Calculated properties

- TiMoC [R-3m]: SevenNet-0 (machine-learned potential) volume 12.8 Å³/atom
- FeMn2Pt2Ni4 [Immm]: MACE-MPA-0 (machine-learned potential) (remark: not the ground state) energy of formation -0.14 eV/atom